Calculated properties

Crystal & System & Theory & Remark & Result \\
\hline
the aqueous cleavage of the Si-N bond of Si(NHSiH3)(NH2)2-NHSiH3 (a cluster model of silicon nitride) by HF with HCl & 3 further explicit waters, etchant at 1 mol/L, its parts already together, associative path & r²SCAN-D4/SMD//B3LYP-D4 & this method missed its lab check & Gibbs energy of the reactant complex relative to the separated reactants (25 °C) -34.7 kJ/mol; Gibbs energy of the first transition state relative to the separated reactants (Si-F forms, 25 °C) -13.4 kJ/mol; Gibbs energy of the first intermediate relative to the separated reactants (adduct, 25 °C) -106.5 kJ/mol; Gibbs energy of the second transition state relative to the separated reactants (Si-O forms, 25 °C) -59.8 kJ/mol; Gibbs energy of the second intermediate relative to the separated reactants (adduct, 25 °C) -67.3 kJ/mol; Gibbs energy of the third transition state relative to the separated reactants (2 H transfers, 25 °C) -68.8 kJ/mol \\
aqueous cleavage of the Si-C bond of Si(OH)2-CH2 in the ring Si(OH)2CH2(SiH2CH2)2 (a cluster model of SiC or SiCO) by HF & 1 M etchant, 3 more waters treated explicitly, associative channel & LC-ωPBE-D3(BJ)/SMD//B3LYP-D4 & this method missed its lab check & Gibbs energy of the reactant complex relative to the separated reactants (25 °C) 22.4 kJ/mol; Gibbs energy of the first transition state relative to the separated reactants (Si-F forms and 2 H transfers, 25 °C) 93.1 kJ/mol; Gibbs energy of the intermediate relative to the separated reactants (adduct, 25 °C) 80.1 kJ/mol; Gibbs energy of the second transition state relative to the separated reactants (Si-C breaks and 2 H transfers, 25 °C) 183.1 kJ/mol; Gibbs energy of the product complex relative to the separated reactants (25 °C) -71.3 kJ/mol \\
Zr-O bond-breaking step in the wet etch of Zr(OH)$_3$-OSi(OH)$_3$ (cluster model of Zr silicate) by aqueous H$_2$O$_2$ (O-O bond retained) & 3 additional explicit water molecules, 1 M etchant, pathway in which the metal first binds the incoming group & ωB97M-V/C-PCM//B3LYP-D4 & this method missed its lab check; includes the metal's uptake of water; the metal may hold too few waters; forms with a further bridge, which can be much lower, were left out & Gibbs energy of the reactant complex relative to the separated reactants (25 °C) -51.1 kJ/mol; Gibbs energy of the third transition state relative to the separated reactants (2 H transfers, 25 °C) -52.5 kJ/mol \\
H$_2$O$_2$/NH$_3$ oxidation of the Ge-Ge bond in GeH(GeH$_3$)(OH)-GeH$_3$, a cluster model of germanium, in water & 3 additional explicit water molecules, 1 M preassociated etchant, single-step oxidation & ωB97M-V/C-PCM//B3LYP-D4 & this method missed its lab check & Gibbs energy of the reactant complex relative to the separated reactants (25 °C) 33.6 kJ/mol; Gibbs energy of the transition state relative to the separated reactants (2 Ge-O bonds form, Ge-Ge breaks, O-O breaks and H transfer, 25 °C) 108.5 kJ/mol; Gibbs energy of the product complex relative to the separated reactants (25 °C) -337.9 kJ/mol \\